Computed values

MS0 predicts that tin on the gallium site (Sn$_{Ga}$) in monoclinic CsGaSe$_2$ (C2/c, No. 15) (1 in 8) (remark: doubtful: it includes the strain energy of another functional's geometry) has a ΔE$_{sub}$ of 1.60 eV.

DFT-PBEsol gives cobalt on the nickel site (Co$_{Ni}$) in cubic V$_7$Ni (Im-3m, No. 229) (1 in 4) a ΔE$_{sub}$ of -0.27 eV.

OFR2 gives indium on the mercury site (In$_{Hg}$) in tetragonal AgHg$_2$AlS$_4$ (I-42m, No. 121) (1 in 8) (remark: doubtful: it includes the strain energy of another functional's geometry) a ΔE$_{sub}$ of -0.37 eV.

r2SCAN+rVV10 gives germanium on the iron site (Ge$_{Fe}$) in L12 Ni$_3$Fe (Pm-3m, No. 221) (1 in 8) a ΔE$_{sub}$ of -0.27 eV.

r2SCAN+SOC predicts that selenium on the antimony site (Se$_{Sb}$) in rhombohedral In$_5$NAs$_3$Sb (R3m, No. 160) (1 in 4) (remark: doubtful: it includes the strain energy of another functional's geometry) has a ΔE$_{sub}$ of -1.12 eV.

r2SCAN+D3(BJ)-ATM gives arsenic on the titanium site (As$_{Ti}$) in hexagonal ZnTiO$_3$ (1 in 8) a ΔE$_{sub}$ of 7.48 eV.

DFT-HSE06 gives phosphorus on the selenium site (P$_{Se}$) (site 2 of 2) in monoclinic Zn$_8$S$_3$Se$_2$Te$_3$ (Pm, No. 6) (1 in 4) (remark: doubtful: it includes the strain energy of another functional's geometry) a ΔE$_{sub}$ of 2.16 eV.

MACE-MPA-0 (machine-learned potential) gives As substituting for Cr in Cr3Si (Pm-3n) (1 in 24) a ΔE$_{sub}$ of 1.78 eV.